Computed values

trigonal NiLaO6Cl [#149] | HISS (remark: not the ground state) | calculated band gap Eg: 4.75 eV